Within r2SCAN+U, YMoO3 (Pnma, no. 62) is found to have a fully quasiharmonic direction-averaged coefficient of linear thermal expansion at 300 K (r²SCAN+U) of 8.1 ×10⁻⁶ K⁻¹, a fraction of the positive contribution to thermal expansion canceled by modes with negative Grüneisen parameters at 300 K (r2SCAN+U) of 0.00 %, a lowest eigenvalue α_min of the thermal expansion tensor (r2SCAN+U, T = 300 K) of 0.4 ×10⁻⁶ K⁻¹ and a maximum eigenvalue of the thermal expansion tensor at 300 K calculated with r²SCAN+U of 17.8 ×10⁻⁶ K⁻¹. Within r2SCAN+U, Ti3V2O9 (C2/c, no. 15) is found to have a fully quasiharmonic direction-averaged coefficient of linear thermal expansion at 300 K (r²SCAN+U) of 6.9 ×10⁻⁶ K⁻¹ and a fraction of the positive contribution to thermal expansion canceled by modes with negative Grüneisen parameters at 300 K (r2SCAN+U) of 1 %.